Simulation summary

## transition state of the gas-phase reaction HCl + Si(OH)3(Si(OH)3) → SiH(OH)3 + SiCl(OH)3, singlet path; second reactant: a molecular model of an oxygen vacancy, which is an Si-Si bond; surface modeled: silica
ωB97X-D3(BJ) results
unsigned imaginary frequency νi: 906 cm⁻¹
length of the extra hydrogen-silicon bond connecting the two reaction partners: 1.78 Å
Mayer bond order of the additional H–Si bond between the two reactants: 0.28
Hirshfeld charge of the first reactant fragment: -0.26 e

## bare Cu(111), Si atom (in CH3Cl2Si; bonded to C and 2 Cl, and to Cu of the surface) of reacted SiMeCl3 (split into CH3Cl2Si (on Cu) and Cl (on Cu)), coverage 1.14 per nm²
r²SCAN ΔSCF on r²SCAN+rVV10 geometries results
remark: not checked against measurements; other products may be lower
core-level Si 2p3/2 binding-energy shift (relative to Si bonded to C and 3 Cl in gaseous SiMeCl3, after adding the adsorbate-free surface's work function): -3.43 eV
initial-state part of the Si 2p3/2 shift (relative to Si bonded to C and 3 Cl in gaseous SiMeCl3, after adding the adsorbate-free surface's work function): -0.61 eV
final-state (screening) part of the Si 2p3/2 shift (relative to Si bonded to C and 3 Cl in gaseous SiMeCl3, after adding the adsorbate-free surface's work function): -2.82 eV

## CH2NH adsorbed on the Mo (321) facet
rev-vdW-DF2 results
nearest surface Mo distance from adsorbate C: 2.32 Å
nearest surface Mo distance from adsorbate H: 2.11 Å
nearest surface Mo distance from adsorbate N: 2.12 Å
maximum C-H bond length within the adsorbate: 1.15 Å
C–N bond length in the adsorbate: 1.46 Å
N–H bond length in the adsorbate: 1.03 Å

## SbF⁻ formation by electron attachment to gas-phase SbOF with loss of a neutral oxygen atom
PBE0-D3(BJ)//ωB97X-D3(BJ) results
remark: not checked against measurements
thermochemical threshold at 0 K: 3.23 eV